Computed values

compound; case; method; EA [eV]
NaScSi2O6 pyroxene (001); 10.3 Å thick; LDA; 3.8